Computed values

Within DFT-PBE, Mo substituting for V in Zr3VN4 [P4/mmm] (1 in 4) is found to have a D(E) averaged from about 0.4 eV below to about 0.4 eV above E$_F$ of 0.364 states/eV per atom, a spin polarisation in the vicinity of the Fermi level of 13.90 % and a maximum atom-resolved spin moment of 1.931 μ_B.
Within DFT (LDA), PtRhNiAl$_3$ [P4mm, #99] (remark: doubtful: the average over energy may be far from the value at the Fermi level itself, and can even change the other way) is found to have a D(E) averaged from about 0.4 eV below to about 0.4 eV above E$_F$ of 0.412 states/eV per atom.
Within DFT-r2SCAN, CoNi$_3$Al$_4$ [Im$\bar{3}$m, #229] is found to have a D(E) averaged from about 0.4 eV below to about 0.4 eV above E$_F$ of 0.359 states/eV per atom, a spin polarisation in the vicinity of the Fermi level of -8.64 % and a maximum atom-resolved spin moment of 1.210 μ_B.
Within DFT-PBEsol, NbMoN$_2$ [P$\bar{6}$m2, #187] is found to have a D(E) averaged from about 0.4 eV below to about 0.4 eV above E$_F$ of 0.453 states/eV per atom.